Calculated properties

Q: What does r2SCAN+rVV10 give for La₅Y₃Sb₈ (space group R3̄m, no. 166)?
A: The shear elastic modulus is 35.3 GPa, the Young's modulus is 88.5 GPa, the ν is 0.25, the calculated density is 6.12 g/cc, the bulk modulus of elasticity is 59.8 GPa and the A^U is 1.4.

Task: estimate the r2SCAN+rVV10 result for C2H5N3OS (space group P21/c).
Answer: density of states effective mass for electrons 5.3 m_0, effective DOS Nc (T = 300 K) 3e+20 cm^-3, energy separation between the two lowest conduction bands 0.01 eV, mh* 9.6 m_0, m*_DOS,h 13 m_0 and effective density of states for holes at T = 300 K 1.1e+21 cm^-3

Q: What does r²SCAN give for K₂LaIO₆ (space group Fm3̄m, no. 225)?
A: The highest O NQR frequency is 2.59 MHz.

Task: estimate the r2SCAN+rVV10 result for Cs₂Tm₂US₆ (space group C2/m, no. 12).
Answer: total magnetic moment without the 4f contribution 0.00 μB per formula unit

Q: What does r2SCAN+rVV10 give for CsLiPm₂S₄ (space group Cmcm, no. 63)?
A: The Li–S nearest-neighbor distance is 2.39 Å, the Pm–S nearest-neighbor distance is 2.79 Å and the Cs–S nearest-neighbor distance is 3.42 Å.

Task: estimate the r2SCAN+U+rVV10 result for FeOF (iron(III) oxyfluoride) (space group Pmmn, no. 59).
Answer: m*h,b 1.9 m_0, mh* along a 5.2 m_0 and c-axis hole effective mass 9.0 m_0

Task: estimate the r²SCAN result for Na₄In₃AlS₈ (space group R3̄m, no. 166).
Answer: effective mass of electrons 0.43 m_0

Q: What does r²SCAN give for Ce₂Te₇O₁₇Cl₂ (space group P2/c, no. 13)?
A: The calculated energy gap is 1.54 eV.